First-principles data

formula, case, method, remark, intrinsic-atomic-orbital (IAO) charge of Ga (ground state) [e]
non-crystalline Al2O3 layer over a non-crystalline InGaZnO4 underlayer, Ga atom (bonded to 4 O at 1.89 to 2.01 Å and 1 S at 2.24 Å; bonded to the added S; 0.7 Å into the amorphous InGaZnO4 from the interface) at an O vacancy with added S (charge 0; 2.6 Å into the amorphous InGaZnO4 from the interface) in a stack, DFT-HSE06, one small model of the interface, 0.96